| formula | space group | functional | volume [Å³/atom] |
|---|---|---|---|
| NbP | #187 | r²SCAN | 16 |